First-principles data

With TASK, we obtain for a P vacancy near the interface of Al2O3 on In-terminated InP(001) (1.9 Å into the InP from interface 2, the lower cation-terminated (001) face of InP against Al2O3, at a site bonded to 4 In) (remark: one site in one model; one charge is only metastable; includes a wider rearrangement of the stack; the same calculation in HSE06 missed its lab check) a thermodynamic charge-state transition energy (0/-1) from the valence band top of InP of 2.05 eV and a thermodynamic charge-state transition energy (0/-3) from the valence band top of InP of 1.80 eV.